Formula	Space group	Case	Method	Remark	Result	observed
InGa$_3$P$_4$	No. 8	-	GGA-PBE	-	directionally averaged hole effective mass (harmonic mean) 0.214 mₑ	-
Ca$_2$NCl	No. 166	-	PET-MAD-S 1.6 (machine-learned potential)	-	V/N 19 Å³/atom	-
Cd$_3$ZnTe$_3$S	No. 160	-	Stillinger-Weber (force field)	-	V/N 30 Å³/atom	-
InGa3TeSe3	P1	Ge substituting for Ga (site 5 of 6), 1 in 12	HSE	doubtful: the step to a band edge, which was taken from another method's bands, may not hold here	calculated energy gap between occupied and unoccupied states 0.000 eV	-
GaAl2N3	P3m1	(11-20) surface, 7.8 Å film	HSE06@PBE	-	ionisation energy 6.5 eV	-
VW	No. 65	-	GGA-PBE	-	lattice parameter a 3.101 angstrom; length of lattice vector b 4.453 angstrom; cell parameter along the c axis 4.298 angstrom	-
TiSiC$_2$	No. 160	-	PW91	doubtful: it includes the strain energy of another functional's geometry	E$_{form}$ -0.1 eV/atom	-
MnCo$_3$	No. 221	-	PET-OMat-S (machine-learned potential)	-	bulk elastic modulus 112 GPa	-
Sn$_3$Si$_5$	No. 160	As$_{Si}$ center (site 4 of 5), +1.6% (0001) epitaxial strain, dopant fraction 1/20	GGA-PBEsol	-	DOS near E$_F$ (about ±0.4 eV) 0.104 states/eV per atom	-
(110)-oriented CuAl surface	No. 123	4.1 Å slab	RPBE+D3	-	work function φ 4.2 eV	-
(11$\bar{2}$0)-oriented WP surface	No. 187	4.8 Å slab	revPBE	-	calculated energy gap 0.0 eV	bulk WP (B31, Pnma): band gap 0 eV (a metal, no gap)
(100)-oriented NiCuAl$_2$ surface	No. 44	4.1 Å slab	GGA-PBEsol	-	surface energy γ 1.8 J/m²	-